First-principles data

formula	case	method	remark	result
α-cristobalite SiO2(101) surface with 4.9 single silanol groups per nm²	Cl atom (in Cl4Si2; bonded to Si; one of 4 alike) of the adsorbed product of the step O-Si(SiCl3)Cl2* + H → O-Si(SiCl3)Cl* + HCl (earlier: Si2Cl6 binds at O-H and loses Cl as HCl; SiCl3 = trichlorosilyl), coverage 0.61 per nm²	r2SCAN+rVV10	the product may have lower forms	Cl–Si bond length 2.04 Å; vertical distance above the highest heavy atom of the adsorbate-free surface 4.1 Å
Ru(0001) (clean surface)	Cl atom (in ClSi; bonded to Si) of reacted SiH3Cl (split into ClSi (on Ru) and 3 × H (on Ru)), coverage 0.99 per nm²	r2SCAN+rVV10	other products may be lower	Cl–Si bond length 2.04 Å; vertical distance above the highest heavy atom of the adsorbate-free surface 3.8 Å
pristine NiSi(010) in the Pnma setting with b as the smallest lattice parameter	Cl atom (bonded to Si of the surface) of reacted SiMe3Cl (split into C3H9Si (on Si) and Cl (on Si)), coverage 0.89 per nm²	r2SCAN+rVV10	the thin slab distorts; the surface is metastable, as it has a lower form; other products may be lower	Cl–Si(surf) bond length 2.11 Å; vertical distance above the highest heavy atom of the adsorbate-free surface 2.0 Å